compound & theory & remark & energy of reaction with all species adsorbed separately [eV] \\
\hline
reaction Al(CH$_3$CH(CH$_2$)CH$_3$)* → Al* + CH$_3$CH(CH$_2$)CH$_3$* on Al/Rh-terminated RhAl(110) & RPBE//rev-vdW-DF2 & this method puts whole depositions too far uphill & 1.30 \\